{"formula": "ordered W0.5Mo0.5O2", "sg": "Cm", "xc": "CHGNet 0.3.0+D3(BJ) (machine-learned potential)", "Voigt–Reuss–Hill shear modulus [GPa]": 12.84, "Young's modulus (Voigt–Reuss–Hill average) [GPa]": 35.86, "polycrystalline Poisson's ratio ν (Hill average)": 0.397}
{"formula": "Cu2CdTiS4", "sg": "I-42m", "xc": "PET-OMat-S (machine-learned potential)", "Voigt–Reuss–Hill shear modulus [GPa]": 19.18, "Young's modulus (Voigt–Reuss–Hill average) [GPa]": 52.85, "C11 [GPa]": 89.98, "C12 [GPa]": 65.96, "C13 [GPa]": 62.92, "C33 [GPa]": 87.22}